DFT results

formula	space group	case	functional	surface energy per unit area [J/m2]
monoclinic LiAg₃Ta₄O₁₂ (lithium silver tantalum oxide)	#6	(101̄) face	r²SCAN	0.94